- C10H6Br2CuI4N2 [P-1]: PBEsol+D3(BJ) (remark: doubtful: it includes the strain energy of another functional's geometry) enthalpy of formation -0.04 eV/atom
- La2Ir4GeSn3 [P-4m2]: TM (remark: doubtful: it includes the strain energy of another functional's geometry) enthalpy of formation -0.65 eV/atom
- LaAgF4 [P4/mmm]: PBEsol enthalpy of formation -3.04 eV/atom
- RuCu3Co5 [I-4m2]: PBEsol enthalpy of formation 0.77 eV/atom
- GePTe3 [R-3]: rev-vdW-DF2 enthalpy of formation 0.09 eV/atom
- TiRu4Ge3 [Pmmm]: r²SCAN enthalpy of formation -0.44 eV/atom
- C6Al2Cl10N2Te4 [P-1]: vdW-DF3-opt2 (remark: doubtful: it includes the strain energy of another functional's geometry) enthalpy of formation -0.51 eV/atom
- Mg2ZnTe3 [Immm]: SevenNet-0 (machine-learned potential) enthalpy of formation -0.62 eV/atom
- Y3O4Br [P4/mmm]: r²SCAN enthalpy of formation -3.57 eV/atom
- NiZr4N5 [I4/m]: PBEsol enthalpy of formation -1.46 eV/atom
- W3Ir2Ni [P4/mmm]: LDA enthalpy of formation -0.17 eV/atom
- Zr4Ta4SiGe3 [Pm]: r2SCAN+SOC enthalpy of formation -0.73 eV/atom
- TaCo [R-3m]: LDA (remark: doubtful: it includes the strain energy of another functional's geometry) enthalpy of formation 0.23 eV/atom
- RbKCuP [P21/m]: SevenNet-l3i5 (machine-learned potential) enthalpy of formation -0.33 eV/atom
- Mg5Pd4Ni [P4/mmm]: r²SCAN enthalpy of formation -0.61 eV/atom
- PdCoNiSi6 [Imm2]: r²SCAN enthalpy of formation -0.33 eV/atom